DFT results

formula & space group & system & functional & remark & hole eff. mass (directional harmonic avg.) [m_e] & measured \\
\hline
K2PbGeO4 & C2, no. 5 & - & PBEsol & doubtful & 4.062 & - \\
Ge3Sn2SiN8 & Pm, no. 6 & +3% axial strain along [100] at fixed cross-section & PBEsol+D3(BJ) & doubtful & 3.394 & - \\
CsCu2Br3 & Cmcm, no. 63 & in the CsCu2I3 lattice & AM05 & - & 2.521 & - \\
ZnTe & F-43m & - & LDA & - & 0.180 & hole mass = 0.6 m_e (300 K) \\